- Pd3LaS4 (space group Pm-3n, #223): DFT (r2SCAN) La 5d partial density of states at the Fermi level per eV per La atom 0.018, La 4f partial density of states at the Fermi level per eV per La atom 0.080, Pd 4d partial density of states at the Fermi level per eV per Pd atom 0.54, S 3p partial density of states at the Fermi level per eV per S atom 0.31
- Al2MgTe4 (space group I-42m, #121): DFT (r2SCAN) r2SCAN band gap before spin-orbit correction 1.98 eV